NiBi in Cmcm, (100) surface, 7.4 Å film by GGA-PBEsol -> surface energy 1.0 J/m2
ordered BiSbS1.5Se1.5, neutral Se monovacancy (next to 3 Bi and 2 Sb) in a sheet, 30-atom cell, chemical potentials of the pure elements by GGA-PBEsol (remark: doubtful: it relaxed to a cell whose proportions differ from the given one's by over 8%) -> formation energy 1.2 eV